Computed values

* Pd5Sn(10-10) surface (No. 155), film thickness 8.3 Å: r²SCAN specific surface energy 1.6 J/m^2
* C3GeSi4(100) surface (No. 31), film thickness 8.0 Å: r2SCAN+D3(BJ) specific surface energy 1.7 J/m^2
* Fe6Ge4Mg(0001) surface (No. 166), film thickness 13.0 Å: r²SCAN specific surface energy 1.5 J/m^2
* nickel molybdate(110) surface (No. 63), film thickness 14.1 Å: HSE specific surface energy 2.2 J/m^2
* Ga5IrSc3(10-10) surface (No. 189), film thickness 22.8 Å: r²SCAN specific surface energy 1.6 J/m^2
* Al3Pd4Zr(10-10) surface (No. 166), film thickness 6.3 Å: GGA-PBEsol specific surface energy 1.8 J/m^2
* CoGe4La2Pt(110) surface (No. 38), film thickness 6.1 Å: GGA-PBEsol specific surface energy 1.3 J/m^2
* RuSeTe(001) surface (No. 198), film thickness 6.2 Å: LAK (remark: doubtful: it includes the strain energy of another functional's geometry) specific surface energy 0.7 J/m^2